Calculated properties

[r2SCAN on HSE06 geometries] rutile titania [#136], pair made of Al on the Ti site and an O vacancy (Al_Ti–V_O), charge +2, spin 1/2, about C1 symmetry, nucleus: Ti with 6 O at 1.80 to 2.20 Å, 2.2 Å from the atom with the most spin: quadrupole coupling eQVzz/h of ⁴⁷Ti = 19.4 MHz, net spin on the atom (in its Voronoi cell) = -0.013 electrons